First-principles data

Calculations on Hf(NO3)4 adsorbed on a full inhibitor layer of aniline (bound by aniline + OH* → C6H6N* + H2O; 4.2 per nm²) on amorphous HfO2 with 6.7 OH per 100 Å² of surface (1.19 nm² supercell) with r²SCAN+rVV10 (remark: not checked against measurements; one patch of a glass that a learned potential made) yield a molecular adsorption energy (negative if bound) of -0.51 eV.